Simulation summary

| formula | space group | functional | volume [Å³/atom] |
|---|---|---|---|
| NiBSb2 | P21/c | r2SCAN+rVV10 | 18.4 |
| Mg4(CN2)N2 | Pnma | r2SCAN | 11.1 |
| Th3Mo2Os5 | P-1 | r2SCAN | 19.1 |
| CsIn3Te4 | P4/mcc | r2SCAN+rVV10 | 35.2 |